Calculated properties

## Cu (fcc) sigma-7 (321)[$\bar{1}$11] symmetric tilt grain boundary with Ag solute, one solute atom per 0.96 nm²
DFT-PBEsol results
remark: only its sign in r2SCAN was checked against measurements
Rice-Wang change in the work of separation per solute atom (negative if embrittling) (solute at its most stable site on either fracture surface): -0.22 eV

## hydroxylated monoclinic HfO2(001), with 7.6 bridging OH per nm², surface O atom (bonded to 2 Hf, and to Ta of the adsorbate; 0.1 Å above the adsorbate-free surface's top heavy atom; one of 2 alike) beside the adsorbed product of the step O-H* + TaCl5 → O-TaCl4* + HCl, coverage 0.95 per nm²
r²SCAN on r²SCAN+rVV10 geometries results
remark: the product may have lower forms
Bader charge of O (ground state): -1.21 e
Bader charge of O (with the core hole, counting its charge): -0.76 e

## the reaction CH2CC(O)CHCCC* → CHCC(O)CHCCC* + H* on Ir(211)
r²SCAN+rVV10//rev-vdW-DF2 results
remark: the same calculation in rev-vdW-DF2 missed its lab check
activation barrier from the adsorbed reactant: 0.83 eV

## β-Ga$_{2}$O$_{3}$:Ce (C2/m) with [Ce] = 3.2×10²¹ cm⁻³ (8.33% of the Ga sites), periodic array of neutral dopants, site beside 6 O, at the undoped r2SCAN lattice, no spin-orbit coupling
LAK on r²SCAN geometries results
remark: the same calculation in HSE06 missed its lab check; dopant states pin the Fermi level, so the carrier count is an estimate
rise of the absorption edge (undoped host with as many electrons in rigid bands): 0.486 eV
optical effective mass (undoped host with as many electrons in rigid bands): 0.340 m_e
unscreened plasma energy (undoped host with as many electrons in rigid bands): 1.01 eV

## substitutional fluorine impurity (F_O) in an amorphous oxide of In and Ga in the atomic ratio 3:1, at an O site originally bonded to In at 2.06 Å, In at 2.07 Å, In at 2.10 Å, Fermi level at the conduction band minimum, against ½F2 and ½O2
HSE06 (relaxed in HSE06) results
remark: a learned potential made the glass; not checked against measurements; one site in one model
formation energy (charge +1): -1.48 eV
formation energy (charge -1): 0.47 eV

## gaseous MoOBr
ωB97M(2)//PBE0-D3(BJ) results
energy of the broken-symmetry doublet relative to the quartet: 46.2 kJ/mol

## (101)-oriented α-cristobalite SiO$_{2}$ with a single-silanol surface concentration of 4.9 × 10¹⁴ cm⁻², C atom (in C9H24N3Zr; bonded to 3 H and C; one of 3 alike) of the adsorbed product of the step O-H* + Zr(NEtMe)4 → O-Zr(NEtMe)3* + HNEtMe, coverage 0.61 per nm²
PBEsol ΔSCF on r²SCAN+rVV10 geometries results
remark: its lab check passed, but had no case like this; the product may have lower forms
core-level C 1s binding energy (from the vacuum level of the adsorbate-free surface, calibrated to one measured line): 290.07 eV

## amorphous InGaZnO4, O atom (bonded to 1 In, 1 Ga and 1 Zn at 1.82 to 2.13 Å), defect-free, quenched sample 4
r²SCAN with semicore states results
remark: such values missed their lab check; a learned potential made the glass
quadrupole coupling C_Q of ¹⁷O: 5.10 MHz

## clean Ge(001)-(2×1) surface, ε$_{xx}$ = ε$_{yy}$ = −3.0%, reaction Ge2H6(g) → GeH3* + GeH3* (dissociative adsorption; the two halves go to facing atoms of two dimer rows) at whichever two nearby dimer atoms give the lowest path (bare Ge and bare Ge), 2.41 nm² cell
rev-vdW-DF2//r²SCAN+rVV10 results
remark: r2SCAN+rVV10 missed its lab check on barriers
activation barrier (from the adsorbed state): 0.65 eV
transition-state energy (relative to the separated reactants): 0.16 eV
reverse barrier: 1.31 eV
overall barrier (largest rise from any state to a later one): 0.65 eV

## the reaction Mo(N(CH3)2)4(g) → Mo(s) + 2 HN(CH3)2(g) + 2 CH3NCH2(g)
optB88-vdW//rev-vdW-DF2 results
remark: this method missed its lab check, putting depositions too far uphill
electronic reaction energy: 1.02 eV
reaction free energy with each gas at 1 bar (200 °C): -1.37 eV
reaction free energy with each gas at 1 bar (300 °C): -1.84 eV
reaction free energy with each gas at 1 bar (400 °C): -2.30 eV

## O$_{2}$(ads) → 2 O(ads) on Cp-covered Ru(0001) (1.3 Cp nm⁻²), 1.59 nm² cell
rev-vdW-DF2 results
remark: this method missed its lab check on clean surfaces' barriers; any barrier to entering the layer is left out
energy of the transition state relative to the gas-phase reactant: -2.37 eV

## gas-phase CFClI fragmenting into CFCl and atomic iodine
PBE0-D3(BJ)//ωB97X-D3(BJ) results
remark: not checked against measurements
bond dissociation energy at 0 K: 1.53 eV

## β-Si3N4(0001) with 6.0 NH2 and 6.0 NH per nm², reaction N-Hf(NMe2)3* + NH3 → N-Hf(NH2)(NMe2)2* + HNMe2 (co-reactant's ligand exchange; following N-H* + Hf(NMe2)4 → N-Hf(NMe2)3* + HNMe2; the grafted Hf is bonded to one NH and one NH2 of the surface), 1.50 nm² cell
transition-state theory on RPBE//r²SCAN+rVV10 results
remark: r2SCAN+rVV10 missed its lab check on barriers
log10 of the rate constant of crossing the barrier in s⁻¹ (from the adsorbed state, 300 °C): 7.1
log10 of the rate constant of crossing the barrier in s⁻¹ (from the adsorbed state, 400 °C): 8.0

## substitutional Hf atom in the top layer of Ta(110)
rev-vdW-DF2 results
remark: this method missed its lab check on pure metals
substitution energy (Hf taken from solid Hf, Ta returned to solid Ta): -0.26 eV
segregation energy (from the like site 4.6 Å deep, negative if this site is favored): -0.64 eV

## AlN (P6$_{3}$mc), wurtzite structure, in shear on (0001) along [2-1-10], other stresses relaxed
DFT-r2SCAN results
distance between the Al-N neighbours that the load stretches most (at 17.5% shear strain): 1.931 Å
distance between the Al-N neighbours that the load stretches most (at 21% shear strain): 1.941 Å
distance between the Al-N neighbours that the load stretches most (at 24.5% shear strain): 1.950 Å
distance between the Al-N neighbours that the load stretches most (at 26.1% shear strain): 1.953 Å
distance between the Al-N neighbours that the load stretches most (at 28% shear strain): 1.957 Å
distance between the Al-N neighbours that the load stretches most (at 31.5% shear strain): 1.961 Å

## 1.56 at.% N-substituted Ge (Fd-3m, impurity density 6.8×10²⁰ cm⁻³), periodic array of neutral dopants, at the undoped r2SCAN lattice, no spin-orbit coupling, conduction band edge taken at L
TASK on r²SCAN geometries results
remark: not checked against measurements
shift of the valence band edge on doping (aligned at the host's cores): -0.078 eV
spectral weight kept by the valence band edge: 92 %
share of the valence band edge on N: 1.9 %

## the gas-phase dissociative electron attachment e⁻ + Ru(CO)2(NH3) → Ru(CO)(NH3)⁻ + CO
B2GP-PLYP-D3(BJ)//ωB97X-D3(BJ) results
remark: not checked against measurements; spin-contaminated; an electronic state is unsure
thermochemical threshold energy at 0 K: 1.72 eV

## amorphous multicomponent oxide with In, Ga and Zn cations in a mole ratio of 2:2:1, In atom (bonded to 5 O; 2.74 Å from the defect) at interstitial H (charge +1; as a hydroxyl; nearest metals Ga at 2.5 Å, In at 2.7 Å, Ga at 2.8 Å, Zn at 2.8 Å and In at 2.9 Å)
LAK on r²SCAN geometries results
remark: such values missed their lab check, which had only other elements; a learned potential made the glass; the sign means little, as η is near 1
quadrupole coupling C_Q of ¹¹⁵In: 261 MHz

## TeO$_{2}$⁺ + O + 2e⁻ channel in electron ionization of gaseous TeO$_{3}$
PBE0-D3(BJ)//ωB97X-D3(BJ) results
remark: not checked against measurements
thermochemical threshold energy at 0 K: 12.42 eV

## Si(100)-(2×1) with two Cl atoms per dimer, one at each end, C atom (in C11H13Hf; bonded to 3 H and Hf) of reacted HfCp2Me2 (split into C11H13ClHf (with Cl from the slab, with no bond to the surface) and CH3 (on Si)), coverage 0.85 per nm²
r²SCAN on r²SCAN+rVV10 geometries results
remark: other products may be lower
Bader charge of C (ground state): -0.38 e
Bader charge of C (with the core hole, counting its charge): -1.21 e
adsorbate's gain of Bader electrons with the core hole (which overstates the charge transfer): 0.12

## Si dangling bond (three C back-bonds) near the nitrided SiO$_{2}$/4H-SiC(0001) and (000-1) interfaces, 0.7 Å into the 4H-SiC from interface 1, the Si face, (0001), of 4H-SiC against nitrided SiO2, total charge 0, reaction: Si• + H2 → Si-H + H
DFT-r2SCAN results
remark: one path at one site in one model; the end was held apart, and is no minimum; the same calculation in HSE06 missed its lab check
energy of the final state relative to the neutral dangling bond alone and H2 in the gas: 0.76 eV

## gas-phase reaction Al(N(CH3)2)(CH3)2 → AlH(CH3)2 + CH3NCH2
CCSD(T)//PBE0-D3(BJ) results
remark: the same calculation in ωB97M-V missed its lab check
reaction enthalpy at 298 K: 186.5 kJ/mol

## Al(Me-amd)(CH$_{3}$)$_{2}$ adsorbed on Al/Co-terminated CoAl(110), Me-amd: N,N'-dimethylacetamidinate
rev-vdW-DF2 results
remark: a bond is so stretched that an adsorbate may be little more than its pieces
zero-point energy change on adsorption: -0.01 eV
net Bader charge on the adsorbate: 0.01 e
work function change on adsorption (one adsorbate per 0.91 nm²): -1.44 eV
highest harmonic wavenumber of the adsorbate: 3059 cm-1

## polar orthorhombic (Pca21) Hf0.5Zr0.5O2 with Mg on 3.12% of the cation sites and compensating vacancies on 1.56% of the O sites, clamped to the polar phase's (001) plane at -3% biaxial strain, in its own lowest orientation, one quasi-random Zr16Hf15MgO63 cell
DFT-PBEsol results
remark: not checked against measurements
shortest edge of the pseudocubic cell: 4.882 Å
middle edge of the pseudocubic cell: 5.077 Å
longest edge of the pseudocubic cell: 5.295 Å